* gas-phase negative ion formation via e⁻ + ZrCl2Br2 → ZrCl2Br⁻ + Br: CCSD(T)//ωB97X-D3(BJ) (remark: not checked against measurements; a ground state's spin is unsure) reaction threshold energy from thermochemistry at 0 K 2.76 eV
* loss of neutral OH on electron ionization of gas-phase N(OH) to leave N⁺ and 2 free electrons: PBE0-D3(BJ)//ωB97X-D3(BJ) (remark: not checked against measurements) reaction threshold energy from thermochemistry at 0 K 17.96 eV
* gas-phase dissociative electron attachment e⁻ + AlCpCl2 → AlCpCl⁻ (rearranged) + Cl: B2GP-PLYP-D3(BJ)//ωB97X-D3(BJ) (remark: not checked against measurements) reaction threshold energy from thermochemistry at 0 K 2.95 eV
* F-43m GaAs with [S_As] = 1.4×10²¹ cm⁻³ (6.25% of As sites), periodically doped with neutral impurities, r2SCAN cell parameters from before doping, excluding SOC: r²SCAN (remark: not checked against measurements) energy shift of the top of the valence band on doping, with the cores of the host atoms lined up -0.152 eV, remaining spectral weight at the top of the valence band 95 %, S character of the VBM 2.6 %, CBM shift upon doping, with host-core alignment -0.247 eV, remaining spectral weight at the bottom of the conduction band 94 %, S character at the bottom of the conduction band 4.0 %
* unsupported 6-cation-layer slab model of the (100) surface of cubic fluorite CeO2 (Fm-3m), before adsorption: r²SCAN+rVV10 (remark: not checked against measurements) ⟨M–O⟩ bond length of 2-coordinated surface O atoms 2.17 Å, ⟨q_Bader⟩ of surface O_2c -1.12 e, ⟨M–O⟩ bond length of 4-coordinated surface O atoms 2.37 Å, ⟨q_Bader⟩ of surface O_4c -1.22 e
* bare W(110), F atom (bonded to 3 W of the surface) of reacted MoF6 (split into F4Mo (on W) and 2 × F (on W)), coverage 0.88 per nm²: r²SCAN ΔSCF on r²SCAN+rVV10 geometries (remark: not checked against measurements; other products may be lower) ΔBE(F 1s) vs. F bonded to Mo in MoF6(g) (adsorbate-free surface work function Φ added) -3.43 eV, F 1s BE shift, initial-state part (adsorbate-free surface WF added, reference: F bonded to Mo in gas-phase MoF6) -0.41 eV, final-state relaxation contribution to the F 1s chemical shift from fluorine bonded to molybdenum in the free MoF6 molecule, vacuum-referenced by adding the adsorbate-free surface's work function -3.02 eV
* Pca2₁ Hf0.5Zr0.5O2 with 9.38% Mn on cation sites, compensated by vacancies on 4.69% of O sites, zero stress, single Zr15Hf14Mn3O61 SQS, single domain, axis 1 ∥ long axis, axis 3 ∥ P (fluorite reference): HSE06 (remark: not checked against measurements) e33 -0.79 C/m2, e31 -0.26 C/m2, e32 -1.09 C/m2, e15 0.12 C/m2, e24 0.74 C/m2
* transition state of the gas-phase oxidative addition Ru(cymene) + NH3 → RuH(cymene)(NH2), triplet path; cymene: p-cymene: ωB97X-D3(BJ) modulus of the imaginary frequency ω‡ 1213 cm⁻¹, sum of Hirshfeld atomic charges Σq over the fragment from reactant 1 0.09 e, α minus β electron population on the first reactant's atoms 1.59
* P42/nmc-phase Hf0.5Zr0.5O2 with 6.25% O-site vacancies left uncompensated, fully relaxed Hf16Zr16O60 supercell, one special quasi-random structure: HSE06 (remark: not checked against measurements) pseudocubic short-axis length 5.055 Å, middle pseudocubic lattice parameter 5.061 Å, longest cell edge in the pseudocubic setting 5.171 Å
* amorphous InGaZnO4, O atom (bonded to 1 In, 1 Ga and 1 Zn; 3.51 Å from the defect) at interstitial H (charge -1; as a hydroxyl; nearest metals Zn at 2.4 Å, Ga at 2.5 Å, Ga at 2.5 Å, In at 2.7 Å and Zn at 3.2 Å): HSE06 on r²SCAN geometries (remark: such values missed their lab check; a learned potential made the glass; metals trap two of the electrons, and in HSE06 such forms are almost never as stable as charge +1; includes a lasting rearrangement of the glass) oxygen-17 quadrupolar coupling C_Q 4.59 MHz
* formation of [Pd(NH3)2(H2O)2]²⁺ from [Pd(NH3)(H2O)3]²⁺ and NH3 in aqueous solution with release of H2O: DLPNO-CCSD(T)/CBS//B3LYP-D4 plus ωB97M-V/SMD solvation with no outer waters (remark: the same calculation in ωB97M-V/SMD missed its lab check; the method's mean absolute error on like measurements is 9.5 log units) base-10 logarithm of the binding constant K at 25 °C 14.1
* In-Ga-Zn oxide (amorphous, 1:1:4 metal atomic ratio), O atom (bonded to 2 Ga and 1 Zn at 1.84 to 2.04 Å), defect-free, melt-quenched sample 3: r²SCAN (remark: such values missed their lab check; a learned potential made the glass) oxygen-17 quadrupolar coupling C_Q 4.86 MHz, ηQ 0.12
* wurtzite GaN with Y on 8.33% of the cation sites, (0001) film at 0% biaxial strain, one quasi-random Ga44Y4N48 cell: LDA (remark: the same calculation in r2SCAN+rVV10 missed its lab check) high-frequency dielectric constant perpendicular to the c axis 5.90, ε∞,∥ 6.05
* reaction IrSi(s) + SiHCl3(g) → 1/4 Ir4Si5(s) + 3/4 SiCl4(g) + 1/2 H2(g): RPBE//rev-vdW-DF2 (remark: not checked against measurements) ΔEel for the reaction -0.05 eV, thermodynamic driving force as ΔG of reaction at 200 °C, each gas at 1 bar -0.10 eV, thermodynamic driving force as ΔG of reaction at 300 °C, each gas at 1 bar -0.10 eV, thermodynamic driving force as ΔG of reaction at 400 °C, each gas at 1 bar -0.11 eV
* (100)-oriented CoO with a clean surface, reaction Co(HCOO)2* + 2 H* (on O) → Co vacancy holding 2 H + Co(HCOO)2(g) at a top Co atom (originally bonded to 5 O), 1.42 nm² surface cell: rev-vdW-DF2//r²SCAN+rVV10 (remark: not checked against measurements; a structure isn't fully relaxed; its electronic state is in doubt) E_des(etch product) 3.12 eV
* amorphous Al2O3 with 7.2 OH per nm², reaction Hf(NEtMe)4 → HfC12H32N4(H)* (in which the surface's O-H bond parts, with what it took from the surface in brackets; Hf(NEtMe)4 = tetrakis(ethylmethylamido)hafnium), 2.22 nm² cell, gas at 10 Pa: transition-state theory on optB88-vdW//r²SCAN+rVV10 (remark: r2SCAN+rVV10 missed its lab check on sticking probabilities; includes a surface proton's move; no saddle was found; one patch of a glass that a learned potential made; the product can fall back, so it assumes a further step that takes 1 s; the slab has a lower form) log10 of the net rate per site in s⁻¹ at 150 °C, for this reaction in the absence of competing ones 4.1, log10 of the net rate per site in s⁻¹ at 250 °C, for this reaction in the absence of competing ones 4.0, log10 of the net rate per site in s⁻¹ at 350 °C, for this reaction in the absence of competing ones 2.0, log10 of the net rate per site in s⁻¹ at 450 °C, for this reaction in the absence of competing ones -0.7